First-principles data

At the PBE0-D3(BJ)//ωB97X-D3(BJ) level, the gas-phase protolysis Ta(CH3)3Cl2 + CH3C(O)OH → Ta(CH3C(O)O)(CH3)2Cl2 + CH4 (remark: the same calculation in ωB97M-V missed its lab check on activation energies) shows an activation enthalpy ΔH‡ at 298 K for the singlet pathway from isolated reactants of -3.4 kJ mol⁻¹.

At the ωB97M-V/SMD//B3LYP-D4 level, the second transition state in the aqueous cleavage of the Ge-O bond of GeH2(GeH3)-OH (a cluster model of germanium) by water (3 further explicit waters, in pure water, associative path; at this point: Ge-O breaks and 2 H transfers) shows a Wiberg bond index of the Ge–O bond to the leaving group of 0.28, an intrinsic atomic orbital partial charge on the central germanium atom of 0.65 e and a charge of the departing O atom in the intrinsic atomic orbital basis of -0.73 e.

According to RPBE, a single W adatom on one layer of pseudomorphic Ru on Mo(110) (remark: not checked against measurements; probably depends on the cell's size; the added element's arrangement is assumed) has a hopping barrier along the easiest diffusion direction of 0.687 eV and an energy barrier for the exchange mechanism with a surface atom of 0.430 eV.

According to DFT-PBEsol, layered hexagonal phase of BeO with a zinc cation fraction of 4.17%, constrained to stay flat (stress-free, one quasi-random Be46Zn2O48 cell) (remark: not checked against measurements) has an a of 2.725 Å and a c-axis length of 5.038 Å.

According to HSE06 ΔSCF on r2SCAN geometries, a Ga atom (with a share of the trapped electrons; neighbours O at 1.89, 1.98 and 2.02 Å; nearest metal Ga at 2.52 Å; 1.69 Å from the defect) at an O vacancy (charge 0; the missing O was bonded to 3 Ga; nearest metals Ga at 1.4 Å, Ga at 1.7 Å, Ga at 2.3 Å, Ga at 3.3 Å and Ga at 3.4 Å) in amorphous form of Ga₂O₃ (remark: not checked against measurements; a learned potential made the glass; includes a lasting rearrangement of the glass) has a XPS chemical shift ΔEb of the Ga 2p level relative to its mean in the defect-free film of -0.72 eV.

According to r2SCAN with semicore states, an In atom (bonded to 6 O at 2.18 to 2.29 Å) in amorphous form of In₂O₃ (defect-free, quenched sample 5) (remark: such values missed their lab check, which had only other elements; a learned potential made the glass) has a ¹¹⁵In NQCC (C_Q) of 189 MHz.

At the DFT-r2SCAN level, an O atom (bonded to 2 In and 1 Ga; 2.85 Å from the defect) at an O vacancy with one H 3.3 Å away (charge -1; as H on metal; the missing O was bonded to 2 Ga and 1 Zn; the metals nearest to the vacant site are Ga at 1.6 Å, In at 2.0 Å, Ga at 2.2 Å, Zn at 3.3 Å and In at 3.7 Å) in amorphous oxide with a metal composition of In:Ga:Zn = 10:1:1 (remark: such values missed their lab check; a learned potential made the glass; it may ionize in a larger cell; metals trap two of the electrons, and in HSE06 such forms are almost never as stable as charge +1; includes a lasting rearrangement of the glass) shows an electric quadrupole coupling constant C_Q of the O-17 nucleus of 5.76 MHz and a η (EFG) of 0.47.

At the optB88-vdW on rev-vdW-DF2 geometries level, an ordered monolayer of the phosphonic acid C12H24F3O3P (R-PO(OH)2 → RPO3H* + ½ H2, R = 12,12,12-trifluorododecyl) on clean platinum (111) surface (3.75 molecules per nm², 1 per cell) (remark: this kind of calculation missed its lab check; such changes were mostly too negative; noisy by about 0.05 eV) shows a ΔΦ of -0.80 eV.

According to DFT-r2SCAN, an O atom (bonded to 4 Zn; 3.36 Å from the defect) at an O vacancy holding two H (charge 0; as two H on metals; the missing O was bonded to 2 In and 2 Zn; nearest metals Zn at 2.1 Å, Zn at 2.1 Å, In at 2.2 Å, In at 2.8 Å and Zn at 3.2 Å) in amorphous In-Zn oxide (In:Zn = 1:5) (remark: not checked against measurements; a learned potential made the glass; with the core hole its sign may differ) has an O 1s binding energy shift without final-state effects, relative to the O average in the defect-free film of 0.17 eV and an O 1s binding energy shift without final-state effects, relative to the same atom in the absence of the defect of 0.10 eV.

At the DFT-r2SCAN level, an In dangling bond (backed by two As and two O) near the Al₂O₃/In-terminated InAs(001) interface (1.0 Å into the InAs from interface 1, the upper cation-terminated (001) face of InAs against Al2O3, total charge 0, reaction: In-H → bare In + H in a nearby bond) (remark: one path at one site in one model; the bonds that change differ from those named; HSE06 and r2SCAN have different tops; a lower spin state wasn't relaxed; not checked against measurements) shows a forward activation energy of 1.46 eV and an activation energy for the reverse reaction, Ea,r of 1.36 eV.

According to rev-vdW-DF2, Sc-doped stepped Rh(211) (one dopant atom on the Rh site 0.7 Å below the surface) has a h_Sc above the clean-surface top atomic plane of -0.39 Å, an off-centre displacement of the scandium atom of 0.33 Å, a r(Sc–nearest Rh) of 2.66 Å, an atoms-in-molecules (AIM) charge of scandium of 1.47 e and a greatest distance moved by a host atom of 0.05 Å.

At the DFT-HSE06 level, O_i near the SiO₂/4H-SiC interface, polar (0001) and (000-1) faces (0.6 Å into the amorphous SiO2 from interface 2, the C face, (000-1), of 4H-SiC against SiO2, bonded to 1 C + 2 Si at charge +2, bonded to 2 Si at charge -2) (remark: one site in one model; its depth differs with its charge; this method missed its lab check) shows a disproportionation energy U_eff for 2 D^q → D^(q+1) + D^(q−1), q = +1 of -1.50 eV.

At the DFT (LDA) level, an NbOI2-type monolayer of NbOCl2 (at -2% biaxial strain, relaxed from a polar start) (remark: not checked against measurements; it has no polar well) shows a valence band maximum with respect to the top-surface vacuum level of -6.081 eV and a conduction band minimum relative to the top vacuum level of -5.508 eV.

According to r2SCAN molecular dynamics, one impact of a neutral 15 eV Ar atom on pristine MgO(100) (incident along the normal, on a line that passes 1.09 Å from O at the top and 1.11 Å from Mg at the top, slab at 0 K, depths below the host's highest atom, negative above it) (remark: the total energy wasn't well conserved; one trajectory, not a mean) has a kinetic energy (KE) of the bombarding particle after 1.3 fs of 15.04 eV, a kinetic energy (KE) of the bombarding particle after 8.9 fs of 15.05 eV, a kinetic energy (KE) of the bombarding particle after 16.6 fs of 14.88 eV, a kinetic energy (KE) of the bombarding particle after 24.3 fs of 13.41 eV, a kinetic energy (KE) of the bombarding particle after 33.2 fs of 6.63 eV and a kinetic energy (KE) of the bombarding particle after 35.5 fs of 4.49 eV.

At the ωB97M-V//ωB97X-D3(BJ) level, the gas-phase ligand-exchange reaction MoHCl₄ + SiH₄ → MoH₂Cl₃ + SiH₃Cl (remark: not checked against measurements) shows a ΔrH(298 K) of -48.9 kJ mol⁻¹, a Gibbs free energy of reaction at 100 °C and 1 bar of -59.5 kJ mol⁻¹, a Gibbs free energy of reaction at 200 °C and 1 bar of -62.6 kJ mol⁻¹, a Gibbs free energy of reaction at 300 °C and 1 bar of -65.8 kJ mol⁻¹ and a Gibbs free energy of reaction at 400 °C and 1 bar of -69.1 kJ mol⁻¹.

At the DFT-HSE06 level, an antimony–selenium defect pair (SbSi–SeSi) in elemental silicon-I (charge 0, spin 1/2, about C3v symmetry, nucleus: Sb with 3 Si at 2.54 to 2.55 Å, part of the defect, 3.94 Å from the atom with the most spin) (remark: probably depends on the cell's size; rough, as it's sensitive to the k-mesh; the isotropic part lacks core polarization) shows an A_iso(¹²¹Sb) of 172 MHz and an anisotropic ¹²¹Sb hyperfine constant b (A∥ = a + 2b) of 1.29 MHz.